- FePd5 [Cmmm, orthorhombic], (1 5 1) surface plane: r2SCAN γ_surf 1.7 J m-2
- LaSnBi [P4/nmm], (111) surface: r2SCAN+rVV10 γ_surf 0.7 J m-2
- MgPtO3 [R3c, rhombohedral], (11-20) surface plane: r2SCAN γ_surf 2.1 J m-2
- ScGaO3 [C2/m, monoclinic], (1 0 0) surface plane: r2SCAN γ_surf 0.7 J m-2
- BaGdZn2Ge2 [P63/mmc], (0001) surface: r2SCAN γ_surf 0.9 J m-2
- Mn2VGe [Fm-3m, cubic], (1 0 0) surface plane: r2SCAN γ_surf 1.5 J m-2
- CaBe2P2 [P-3m1, trigonal], (0001) surface plane: r2SCAN γ_surf 0.7 J m-2
- HgCdSeS [Cc, monoclinic], (2 0 -1) surface plane: r2SCAN γ_surf 0.3 J m-2